At the G0W0+BSE level, Cs₂SeSO₅ (P1) shows a binding energy of the lowest direct exciton of 2.349 eV, an energy of the lowest bright exciton of 4.780 eV and a refractive index at 589 nm with excitons of 1.586. At the HSE06+BSE level, InTaO₄ (Cmmm) (+4.5% shear strain between [010] and [100]) shows a binding energy of the lowest direct exciton of 0.616 eV and a refractive index at 589 nm with excitons of 2.208. According to HSE06+BSE, GaNbO₄ (C2/m) (+1.5% biaxial strain in the (001) plane) has a binding energy of the lowest direct exciton of 1.033 eV, an energy of the lowest bright exciton of 4.547 eV and a refractive index at 589 nm with excitons of 2.167. According to HSE06+BSE, ordered Si₀.₅Ge₀.₅O₂ (Cc) has a binding energy of the lowest direct exciton of 1.371 eV and a refractive index at 589 nm with excitons of 1.618. According to G0W0+BSE, HP3-SiS₂ (+0.8% biaxial strain in the (001) plane) has a binding energy of the lowest direct exciton of 0.289 eV, an energy of the lowest bright exciton of 4.621 eV and a refractive index at 589 nm with excitons of 2.387. At the G0W0+BSE level, BSe (P-3m1) shows a binding energy of the lowest direct exciton of 0.258 eV, an energy of the lowest bright exciton of 4.166 eV and a refractive index at 589 nm with excitons of 2.731. According to G0W0+BSE, LiSc₂TaO₆ (R3) (+0.75% biaxial strain in the (0001) plane) has a binding energy of the lowest direct exciton of 1.139 eV, an energy of the lowest bright exciton of 5.250 eV and a refractive index at 589 nm with excitons of 2.113. At the HSE06+BSE level, Ag₂CaPbBr₆ (R3) shows a binding energy of the lowest direct exciton of 0.626 eV and a refractive index at 589 nm with excitons of 2.226.